r2SCAN+U predicts that monoclinic Li₄MnSiO₆ (space group C2) has an electron mass (along b) of 10 m_e and an electron mass (along a) of 11 m_e.

r2SCAN gives tetragonal ordered BaHf₀.₁₂₅Ti₀.₈₇₅O₃ (space group I4mm) an electron mass (in the ab plane) of 0.50 m_e.

r2SCAN gives X2-Lu₂SiO₅ an electron mass (at 14° from c) of 0.48 m_e, an electron mass (along b) of 0.49 m_e and an electron mass (at 14° from the normal to the bc plane) of 0.49 m_e.

r2SCAN predicts that monoclinic Na₂Zn₃F₈ (space group C2/m) has an electron mass (along b) of 0.53 m_e, an electron mass (along c) of 0.54 m_e and an electron mass (normal to the bc plane) of 0.61 m_e.